Simulation summary

Compound	Symmetry	Method	Result
orthorhombic C8H12B2N4O5	P2_12_12	r²SCAN+rVV10	average C Bader charge 0.41 e; average H Bader charge 0.37 e; average B Bader charge 2.32 e; average O Bader charge -1.42 e; average N Bader charge -1.32 e
orthorhombic MnCo4Al3	Pmmm	DFT-r2SCAN	average Mn Bader charge 0.47 e; average Co Bader charge -1.58 e; average Al Bader charge 1.96 e